DFT results

polar orthorhombic (Pca21) Hf0.25Zr0.75O2 with Al on 6.25% of the cation sites and compensating vacancies on 1.56% of the O sites, stress-free, one quasi-random Zr23Hf7Al2O63 cell
functional: r²SCAN
remark: not checked against measurements
polycrystalline bulk modulus in the Hill approximation: 194 GPa
polycrystalline shear modulus in the Hill approximation: 86 GPa

orthorhombic Pca2_1 Hf<sub>0.5</sub>Zr<sub>0.5</sub>O<sub>2</sub> with La and Y on 6.25% and 6.25% of the cation sites and compensating V_O on 3.12% of the O sites, stress-free, one quasi-random Hf14Zr14La2Y2O62 cell
functional: r²SCAN
remark: not checked against measurements
polycrystalline bulk modulus in the Hill approximation: 197 GPa
polycrystalline shear modulus in the Hill approximation: 88 GPa

Sc- and P-codoped o-Hf<sub>0.5</sub>Zr<sub>0.5</sub>O<sub>2</sub> (Pca2₁), Sc at 6.25% and P at 6.25% of the cation sublattice, stress-free, one quasi-random Hf14Zr14Sc2P2O64 cell
functional: LDA
remark: not checked against measurements; uncertain, as one strain is very soft
polycrystalline bulk modulus in the Hill approximation: 210 GPa
polycrystalline shear modulus in the Hill approximation: 95 GPa

tetragonal P42/nmc ZrO<sub>2</sub> co-doped with Al on 3.12% of cation sites and H on 1.56% of anion sites, stress-free, one quasi-random Zr31AlO63H cell
functional: r2SCAN+rVV10
remark: not checked against measurements
polycrystalline bulk modulus in the Hill approximation: 188 GPa
polycrystalline shear modulus in the Hill approximation: 70 GPa

Se-substituted polar orthorhombic HfO<sub>2</sub> (Pca2_1) with Se on 6.25% of the anion sites, stress-free, Hf32O60Se4 cell
functional: r²SCAN
remark: not checked against measurements
polycrystalline bulk modulus in the Hill approximation: 198 GPa
polycrystalline shear modulus in the Hill approximation: 87 GPa

m-phase ZrO<sub>2</sub> (P21/c) containing calcium at 6.25% and tantalum at 12.5% of all cations, stress-free, one quasi-random Zr26Ta4Ca2O64 cell
functional: r2SCAN+rVV10
remark: not checked against measurements
polycrystalline bulk modulus in the Hill approximation: 167 GPa
polycrystalline shear modulus in the Hill approximation: 92 GPa